First-principles data

m-zirconium(IV) oxide, Al-for-Zr substitution next to a H interstitial (Al_{Zr}–H_{i}), charge -1, spin 1/2, about C1 symmetry, nucleus: Zr with 7 O at 2.07 to 2.32 Å, 3.32 Å from the atom with the most spin
functional: r2SCAN on HSE06 geometries
remark: not checked against measurements; this charge is never the stable one
quadrupole coupling eQVzz/h of ⁹¹Zr: -24.6 MHz

bare AlAs(110), neutral Ga atom on Al's site, A = 1.36 nm² per surface cell
functional: r2SCAN+rVV10
mean length of the Ga atom's bonds to the host (in the top atomic layer): 2.42 Å
mean length of the Ga atom's bonds to the host (in the second atomic layer): 2.47 Å
mean length of the Ga atom's bonds to the host (in the third atomic layer): 2.46 Å
mean length of the Ga atom's bonds to the host (in the fourth atomic layer): 2.46 Å
mean length of the Ga atom's bonds to the host (in the sixth atomic layer): 2.46 Å

isolated slab with 6 metal-atom layers built from bulk antipolar Pbca Hf0.5Zr0.5O2 in the (100) orientation, indices for lattice parameters 10.0, 5.2 and 5.1 Å, cation planes alternately Hf and Zr, ε_biaxial = +3%, pristine surfaces
functional: PBEsol on r2SCAN+rVV10 geometries
remark: not checked against measurements; it may have no barrier to the lower form; only metastable
surface energy (mean of both faces, relative to the equally strained crystal): 1.63 J/m²
energy relative to the bulk monoclinic (P21/c) phase without strain: 598.2 meV per cation
magnitude of the difference between its faces' vacuum levels: 0.00 eV

an adlayer of atomic O on Rh(100), 1.16 nm² cell
functional: rev-vdW-DF2
remark: the surface itself rearranges
work function (5.2 per nm²): 5.73 eV
mean Bader charge per adsorbate (5.2 per nm²): -0.76 e
work function (7.7 per nm²): 6.13 eV
mean Bader charge per adsorbate (7.7 per nm²): -0.73 e
work function (10.3 per nm²): 6.60 eV
mean Bader charge per adsorbate (10.3 per nm²): -0.70 e

Ta2AlC [P63/mmc, hexagonal], K diffusing by the vacancy mechanism, on the Al sublattice, in a pair with one Al vacancy
functional: r²SCAN
remark: this method missed its lab check; diffusion in real samples may be far faster
activation energy of diffusion with equilibrium vacancies (against bulk Al): 3.43 eV

exchange reaction Al(C2H5)(CH3)2(g) + Zn(C2H5)2(g) → Al(C2H5)2(CH3)(g) + Zn(C2H5)(CH3)(g)
functional: CCSD(T)//ωB97X-D3(BJ)
remark: not checked against measurements
reaction enthalpy at 298 K: -0.7 kJ/mol

germanium (Ge), substitutional As impurity next to a substitutional As impurity (As_{Ge}–As_{Ge}), lowest formation energy configuration for each q
functional: r²SCAN
remark: the pair may not be bound
isotropic principal value of the elastic dipole (positive if it expands the crystal) (charge +2, Fermi level at the valence band top): 3.3 eV

reaction Ni(CH3CH(CH3)NC(CH3)NC(CH3)CH3)(iPr-amd)* → Ni(iPr-amd)* + CH3CH(CH3)NC(CH3)NC(CH3)CH3* on Al-terminated Ni2Al3(10-11), iPr-amd: N,N'-diisopropylacetamidinate
functional: RPBE//rev-vdW-DF2
remark: this method puts whole depositions too far uphill
reaction energy (each species adsorbed separately): -1.69 eV

a-GeO2, one Ar atom, energetically preferred site in one glass model, centered 3.38 Å from the nearest atom of the unperturbed network, closest approach Ar–O at 3.39 Å
functional: PBE0-D3(BJ) on r2SCAN+rVV10 geometries
remark: not checked against measurements; a learned potential made the glass
solution energy (from the free gas, negative if bound): -0.22 eV

wet-etch step in which aqueous H2F3⁻ breaks the Si-O bond of the SiO2 cluster model Si(OSiH3)F2-OSiH3, associative pathway, 3 additional explicit waters, etchant concentration 1 mol/L
functional: ωB97M-V/SMD//B3LYP-D4
remark: this method missed its lab check
Gibbs energy of the third intermediate relative to the separated reactants (adduct, 25 °C): -6.7 kJ/mol

monoclinic HfO2 [P21/c], La on Hf's site next to Ta on Hf's site, charge -1, spin 1/2, about C1 symmetry, nucleus: Hf with 7 O at 2.06 to 2.26 Å, 3.41 Å from the atom with the most spin
functional: HSE
net spin on the atom (in its Voronoi cell): 0.009 electrons
net d spin on the atom (in its PAW sphere): 0.008 electrons

Cr in hcp Ru at the symmetric tilt grain boundary with boundary plane (11-21) and rotation axis [1-100], substitutional solute on the Ru sublattice at the boundary plane, 0.84 nm²/solute
functional: r²SCAN
remark: this method missed its lab check
segregation energy from a substitutional site in bulk Ru (negative if bound): -0.20 eV